1. La2Au6Al (#164): SevenNet-l3i5 (machine-learned potential) (remark: without LO-TO splitting) top zone-centre optical mode 260 cm⁻¹